DFT results

At the r2SCAN on HSE06 geometries level, O substituting for C adjacent to Mg substituting for Si (O_C–Mg_Si) in 4H-silicon carbide (P63mc) (4H polytype, charge -1, spin 1/2, on the hexagonal site of C and the quasi-cubic site of Si, about Cs symmetry, nucleus: Si with 3 C at 1.84 Å, with the most spin) (remark: the isotropic part lacks core polarization) shows a ²⁹Si isotropic hf coupling (Axx + Ayy + Azz)/3 of -138 MHz and a b(²⁹Si) (A∥ = a + 2b) of -51.5 MHz.